First-principles data

transition-state theory on HSE06-D3(BJ)//r2SCAN+rVV10 run on amorphous Si₃N₄ with 4.3 NH₂ and 4.3 NH per 100 Å² of surface, reaction N-H* + Ru(EtCp)(NC4H4) → N-Ru(EtCp)* + pyrrole (Ru(EtCp)(NC4H4) = (ethylcyclopentadienyl)(pyrrolyl)ruthenium) at a full inhibitor layer of acetylacetone (enol) (bound by Hacac + NH2* → C5H7O2* + NH3; 3.4 per nm²), 1.16 nm² cell, gas at 10 Pa (remark: not checked against measurements; from a constrained structure, not a true saddle; its edge-sharing tetrahedra may be unusually reactive; one patch of a glass that a learned potential made; the final products' energy is unknown; the slab has a lower form; with estimated vibrations) finished: log10 of the site-normalized net reaction rate in s⁻¹ at 150 °C, with competing channels neglected = -64.9, log10 of the site-normalized net reaction rate in s⁻¹ at 250 °C, with competing channels neglected = -52.9, log10 of the site-normalized net reaction rate in s⁻¹ at 350 °C, with competing channels neglected = -44.7